DFT results

1. HfO$_{2}$:Sc,F (antipolar Pbca, Sc = 12.5% of cations, F = 6.25% of anions), fully relaxed, single Hf$_{28}$Sc$_{4}$O$_{60}$F$_{4}$ SQS: r²SCAN+rVV10 (remark: not checked against measurements) energy relative to the polar Pca21 phase -15.6 meV per formula unit
2. gaseous CHBr2, name: dibromomethyl radical: B2GP-PLYP-D3(BJ)//ωB97X-D3(BJ) adiabatic ionization energy 8.02 eV
3. InGaZnO$_{4}$ in a low-density amorphous state at 5.24 g/cm³, Ga atom (bonded to 5 O; 3.06 Å from the defect) at interstitial H (charge +1; as a hydroxyl; nearest metals In at 2.6 Å, In at 2.6 Å, In at 2.9 Å, Ga at 3.1 Å and In at 3.1 Å): LAK on r²SCAN geometries (remark: such values missed their lab check; a learned potential made the glass) quadrupole coupling C_Q of ⁷¹Ga -10.0 MHz
4. Ti(HF)(NH)F$_{3}$* dissociation into Ti(NH)F$_{3}$* and HF* on the N/Ti-terminated TiN(100) surface: harmonic transition-state theory on rev-vdW-DF2 (remark: this method missed its lab check on barriers; freeing the products takes more than this barrier; a reactant or product has no intact minimum) log10 of the forward rate constant in s⁻¹ (200 °C) 10.1, log10 of the forward rate constant in s⁻¹ (300 °C) 10.6, log10 of the forward rate constant in s⁻¹ (400 °C) 11.0
5. α-cristobalite SiO2(101) with 4.9 F per nm², etch step (*O)SiF3 + FNO(g) → *ONO + SiF4(g) (FNO breaking the last Si-O back bond; once the site has reacted with 2 HF), 1.63 nm² cell: HSE06-D3(BJ)//r²SCAN+rVV10 with a CCSD(T) cluster correction (remark: r2SCAN+rVV10 missed its lab check on barriers; a lower path may exist) activation barrier (from the adsorbed state) 0.75 eV, transition-state energy (relative to the separated reactants) 0.30 eV, reverse barrier (from the adsorbed products) 0.58 eV
6. the reaction Ru(acac)(CO)2* → Ru(acac)(CO)* + CO* on Ru(10-11), acac: acetylacetonate: RPBE//rev-vdW-DF2 (remark: this method puts whole depositions too far uphill) reaction energy (each species adsorbed separately) -0.16 eV
7. adsorbate reaction NH* + O* ⟶ OH* + N* on the (111) surface of rhodium: non-spin-polarized r²SCAN+rVV10//rev-vdW-DF2 in VASP (remark: the same calculation in rev-vdW-DF2 missed its lab check; these minima needn't be the lowest) forward barrier from the local minimum just before the transition state 1.459 eV, reverse barrier from the local minimum just after the transition state 1.027 eV
8. Cl substituting for Ti at the metastable form of the coincidence interface of C54 TiSi2(001) with N-terminated wurtzite AlN(000-1), a single solute atom per 0.79 nm², 4:9 in-plane cell ratio, misoriented by 0.1°, AlN strained 2.5%/1.9%, shortest axis taken as a and longest as c: RPBE (remark: the same calculation in r2SCAN missed its lab check; an idealized interface, with no sites tried inside the AlN; the clean interface may be only metastable; a lower, rearranged form isn't counted; the conductor would break within itself first) Rice-Wang change in the work of separation per solute atom (negative if embrittling) (solute on the TiSi2 fracture surface) -2.26 eV
9. SiHCH3 adsorbed on Si-terminated C49-TiSi2(021) (axes a < c < b): rev-vdW-DF2 (remark: this method missed its lab check) formation energy (against CH4(g), SiH4(g) and H2(g)) -0.47 eV
10. Al substituting for Ti in a TiN(001)/monoclinic ZrO$_{2}$(010)/TiN(001) stack carrying 5.5 extra O atoms per nm², 1.0 Å from the outermost atomic plane of the electrode at interface 1, coordinated by 5 N and 1 O, 9.2×10¹³ cm⁻²: LAK (remark: one site in one model; the defect moves or rebonds away from this site; only its sign was checked against measurements) shift of the electron barrier (positive if the effective work function rises) -0.06 eV
11. amorphous mixed oxide of indium, gallium and zinc in the atomic proportions 4:1:1, O atom (bonded to 1 In and 2 Zn; to 2 In and 1 Zn without the defect; 2.90 Å from the defect) at an O vacancy holding two H (charge 0; as two H on metals; the missing O was bonded to 3 In and 1 Zn; nearest metals In at 2.1 Å, In at 2.1 Å, In at 2.1 Å, In at 3.3 Å and In at 3.8 Å): HSE06 on r²SCAN geometries (remark: such values missed their lab check; a learned potential made the glass; includes a lasting rearrangement of the glass) quadrupole coupling C_Q of ¹⁷O 2.59 MHz
12. borophosphosilicate glass with three B and two P to 14 Si (modelled as Si28B6P4O75), one CO molecule, at one cell's bottleneck, in a ring of 5 Si, 1 B, 1 P and 7 O atoms, centred 2.26 Å from the nearest atom of the undisturbed glass, closest contact C to B 2.58 Å: transition-state theory on r²SCAN+rVV10 (remark: not checked against measurements; the glass is a bond-switching model; uncertain by an order of magnitude or more; a real film may be far more permeable) log10 of the permeability in mol/(m s Pa) (that cell's, dilute gas, 25 °C) -26.6, log10 of the permeability in mol/(m s Pa) (that cell's, dilute gas, 200 °C) -22.5, log10 of the permeability in mol/(m s Pa) (that cell's, dilute gas, 400 °C) -20.3, log10 of the permeability in mol/(m s Pa) (that cell's, dilute gas, 900 °C) -18.0
13. ZrO$_{2}$:Mg (Pca2₁, 9.38% cation-site substitution, 4.69% of O sites vacant for charge balance), fully relaxed, single Zr$_{29}$Mg$_{3}$O$_{61}$ SQS: r²SCAN+rVV10 (remark: a more distorted form of the stress-free polar phase is lower) mean Bader charge of Mg 1.76 e, mean Bader charge of Zr 2.68 e, mean Bader charge of O -1.36 e
14. one Co adatom on free-standing monolayer 1T-PtSe$_{2}$ with one Pt vacancy, relaxed adsorption configuration, approached from below: r²SCAN+rVV10 Bader charge of Co 0.67 e, Hirshfeld moment of Co 1.51 μB, net spin moment 1 μB, shortest Co-Se distance 2.39 Å
15. two-atom system of uncharged Ti and In in free space, energetically lowest electronic state obtained: scalar-relativistic r²SCAN energy of the next electron configuration found above the lowest (1.4 Å apart) 0.31 eV, energy of the next electron configuration found above the lowest (1.5 Å apart) 0.02 eV, energy of the next electron configuration found above the lowest (1.6 Å apart) 0.02 eV, energy of the next electron configuration found above the lowest (1.8 Å apart) 0.01 eV, energy of the next electron configuration found above the lowest (2 Å apart) 0.36 eV, energy of the next electron configuration found above the lowest (2.2 Å apart) 0.53 eV
16. MoSi$_{2}$(10-11) surface reaction SiH$_{2}$Cl* → SiHCl* + H* (hexagonal crystal structure, Si-terminated slab): harmonic transition-state theory on rev-vdW-DF2 (remark: this method missed its lab check on barriers; a pose with a barely broken bond is lower; no saddle, as the path falls straight to the products) log10 of the forward rate constant in s⁻¹ (200 °C) 12.1, log10 of the forward rate constant in s⁻¹ (300 °C) 12.1, log10 of the forward rate constant in s⁻¹ (400 °C) 12.2
17. initially bare Al(110), after adsorbing 8.9 S per nm², reaction 1/2 S2(g) → S(surface), 0.90 nm² cell: RPBE//r²SCAN+rVV10 (remark: r2SCAN+rVV10 missed its lab check; a rebuilt layer, which a real surface needn't reach) mean reaction energy (from zero up to this coverage) -2.14 eV, mean reaction energy (from 6.7 per nm² up to this coverage) -1.85 eV
18. gas-phase ion-pair formation e⁻ + MoMe(CO)3 → MoMe(CO)2⁻ + CO⁺ + e⁻: r²SCAN-D4//ωB97X-D3(BJ) (remark: not checked against measurements; a ground state's spin is unsure) thermochemical threshold energy at 0 K 14.25 eV
19. nitrogen incorporated in place of oxygen in an amorphous oxide of In, Ga and Zn in the atomic ratio 2:1:1, O site, d(In–O) = 2.02, 2.06, 2.12 Å in the defect-free cell: r²SCAN (remark: a learned potential made the glass; not checked against measurements, and a related check on crystals missed; a single hole may be bound too weakly; one site in one model) effective correlation energy U -0.18 eV
20. gaseous CuCl(NH2), name: amidochlorocopper: ωB97M-V//ωB97X-D3(BJ) N 2p share of the extra electron's orbital in the relaxed anion 44 %, Cu 3d share of the extra electron's orbital in the relaxed anion 43 %, Cu 4s share of the extra electron's orbital in the relaxed anion 5 %, Cl 3p share of the extra electron's orbital in the relaxed anion 4 %, root-mean-square radius of the extra electron's orbital in the relaxed anion 1.6 Å
21. Si(111), with one H on each top Si atom, etch step (*Si)2SiCl2 + Cl2(g) → (*Si)SiCl3 + *SiCl (Cl2 breaking the Si-Si back bond; once the site has reacted with 1 HCl), 1.15 nm² cell: rev-vdW-DF2//r²SCAN+rVV10 (remark: not checked against measurements; a ligand bridges two atoms, which the equation doesn't show; other bonds change too) reaction energy (from the separated reactants to the product) -0.75 eV
22. loss of neutral BCl$_{2}$ on electron ionization of gaseous BCl$_{2}$(O$_{2}$CH) to leave a rearranged O$_{2}$CH⁺ cation and 2 free electrons: ωB97M-V//ωB97X-D3(BJ) (remark: not checked against measurements) thermochemical threshold energy at 0 K 13.15 eV
23. clean Cu(111), C atom (bonded to 3 F and C) of intact adsorbed CF3COOH, at a coverage of 1.14/nm²: r²SCAN ΔSCF on r²SCAN+rVV10 geometries (remark: its lab check passed, but had no case like this; a charge-transfer final state, so the main line may lie higher) core-level C 1s binding energy (from the Fermi level, calibrated to one measured line) 292.48 eV
24. alpha-aluminium oxide, Gd$_{Al}$ center: DD-RSH-CAM (remark: a charge may not be stable; the carriers may be the host's own) emission width at 300 K (electron capture at charge +1) 0.97 eV
25. amorphous Al$_{2}$O$_{3}$/amorphous InGaZnO$_{4}$ heterostructure, O vacancy with added NH (charge 0; 1.2 Å into the amorphous InGaZnO4 from the interface; nearest its centre are H at 0.5 Å, N at 0.5 Å and Al at 2.0 Å) in a stack: PBEsol on HSE06 geometries (remark: atoms' shifts narrowly missed their lab check; one small model of the interface) initial-state Al 2p binding-energy shift caused by the defect (one atom 3.6 Å from the defect's centre) 0.03 eV, initial-state Al 2p binding-energy shift caused by the defect (one atom 3.7 Å from the defect's centre) -0.01 eV, initial-state In 3d binding-energy shift caused by the defect (one atom 3.7 Å from the defect's centre) -0.01 eV, initial-state O 1s binding-energy shift caused by the defect (one atom 3.8 Å from the defect's centre) -0.01 eV
26. hydroxylated bixbyite Y$_{2}$O$_{3}$(111) surface with 3.1 bridging OH groups per nm², C atom (in C2H5S; bonded to 3 H and C) of the adsorbed product of the step OH* + EtSH → SEt* + H2O, at a coverage of 0.52/nm²: PBEsol ΔSCF on r²SCAN+rVV10 geometries (remark: its lab check passed, but had no case like this; the product may have lower forms) core-level C 1s binding energy (from the vacuum level of the adsorbate-free surface, calibrated to one measured line) 289.37 eV
27. gas-phase reaction InCl2(NHtBu) → InCl2 + NHtBu: r²SCAN-D4//PBE0-D3(BJ) (remark: not checked against measurements) bond dissociation enthalpy at 298 K 240.8 kJ/mol
28. diamond (carbon), Cu$_{C}$ center: DD-RSH-CAM (remark: less sure for a partly filled d or f shell; this method missed its lab check) transition level above valence band (+1/0) 0.93 eV, transition level below conduction band (+1/0) 4.63 eV, transition level above valence band (0/-1) 2.91 eV, transition level below conduction band (0/-1) 2.64 eV, transition level above valence band (-1/-2) 4.12 eV, transition level below conduction band (-1/-2) 1.44 eV
29. gaseous OsCl4⁺, doublet, cation of: osmium tetrachloride: r²SCAN-D4//ωB97X-D3(BJ) electronic energy of the quartet relative to the doublet 0.16 eV
30. acac adsorbed on Mo(110), acac: acetylacetonate: rev-vdW-DF2 net Bader charge on the adsorbate -1.63 e, work function change on adsorption (one adsorbate per 1.12 nm²) -0.60 eV, highest harmonic wavenumber of the adsorbate 3052 cm-1
31. zincblende Ge$_{0.5}$Si$_{0.5}$ (F-43m, cubic), Sb$_{Ge}$ center: r²SCAN with HSE06 band edges + a hydrogenic model with r²SCAN's band mass (remark: this method missed its lab check) transition level above valence band (+1/0) 1.07 eV, transition level below conduction band (+1/0) 0.02 eV
32. two-atom system of uncharged Rh and Pt in free space, lowest electronic state found, relative to the separated-atom limit: scalar-relativistic Hartree-Fock (remark: not checked against measurements) interaction energy (0.9 Å apart) 422.6 eV, interaction energy (1 Å apart) 255.8 eV